First-principles data

According to DFT-r2SCAN, copper(II) tantalate in P-1, no. 2 (remark: not the ground state) has a maximum local spin moment of 0.704 μB.